Compound  Case  Theory  Remark  Molecular adsorption energy (negative if bound) [eV]
bare Ru(0001) surface  tris(acetylacetonato)iridium adsorbed, 1.57 nm² periodic slab model  rev-vdW-DF2//r²SCAN+rVV10  this method missed its lab check on desorption; crowded by its periodic images; the adsorbed molecule has a nearly broken bond  -3.48
TiN(111), with a full layer of O in the places of the next N, and H on one O in three, carrying the product of O-H* + WCl5 → O-WCl4* + HCl  H2 adsorbed, 0.93 nm² cell  optB88-vdW//r²SCAN+rVV10  not checked against measurements; the precursor's own reaction is doubtful  0.06
amorphous SiO2 surface with an OH density of 4.1 nm⁻²  hydridodimethylaluminium adsorbed on a full inhibitor layer of (dimethylamino)trimethylsilane (bound by SiMe3(NMe2) + H* → SiC3H9* + C2H7N; 2.8 per nm²), 1.45 nm² periodic slab model  HSE06-D3(BJ)//r²SCAN+rVV10  not checked against measurements; one patch of a glass that a learned potential made; the slab has a lower form  -0.71
amorphous HfO2 surface with an OH density of 6.7 nm⁻²  GaCl3 adsorbed on a full inhibitor layer of (dimethylamino)trimethylsilane (bound by SiMe3(NMe2) + H* → SiC3H9* + C2H7N; 2.5 per nm²), 1.19 nm² periodic slab model  optB88-vdW//r²SCAN+rVV10  not checked against measurements; one patch of a glass that a learned potential made  -1.82